Formula, Case, Functional, Remark, C_Q (e²qQ/h) of ¹⁷O [MHz]
low-density non-crystalline InGaZnO4 (mass density 5.24 g/cm³), "O atom (bonded to 2 In and 2 Zn; 2.81 Å from the defect) at an O vacancy (charge +2; the missing O was bonded to 1 In, 1 Ga and 1 Zn; nearest metals Ga at 2.1 Å, In at 2.4 Å, Zn at 2.4 Å, Zn at 2.8 Å and In at 3.2 Å)", LAK on r2SCAN geometries, such values missed their lab check; a learned potential made the glass, 2.88